Formula; Space group; System; observed; Functional; Remark; Result
BiPS3SbSc6; C2; -; -; PET-OMAD-S (machine-learned potential); -; "GH 48.31 GPa; modulus of elasticity (Hill average) 122.0 GPa; highest Γ-point phonon frequency of the simulation cell 323.5 cm-1; ΔH_mix relative to Sc6Bi2PS3 (C2/m) and Sc6Sb2PS3 (C2/m) 0.579 meV per atom; Poisson's ratio (Hill) 0.263; longitudinal wave speed cL in a polycrystal 5.448 km s⁻¹"
AlBGaInP4; I-4; -; -; r²SCAN; without LO-TO splitting; top zone-centre optical mode 610 cm-1
BTa; Cmcm; +1.5% uniaxial strain along [001]; unstrained BTa (Cmcm): band gap 0 eV (a metal, no gap); optB88-vdW; -; calculated band gap 0.00 eV
La2NiSi3; Pmm2; -; -; r²SCAN; -; ΔHf -0.83 eV/atom
Pb2AlNbO6; Fm-3m; -; -; MACE-MPA-0 (machine-learned potential); -; ΔHf -2.25 eV/atom
Al2AsBi; I-42d; on the lattice of Ga2AsBi; -; HSE12s; -; calculated band gap 1.42 eV
AlGeMn; I4mm; on the lattice of MnAlSi; -; HISS; -; calculated direct gap Eg,dir 2.869 eV
TiCr5; C2/m; -; -; r²SCAN; -; lowest optical phonon frequency at Γ (imaginary shown as negative) 211.0 cm-1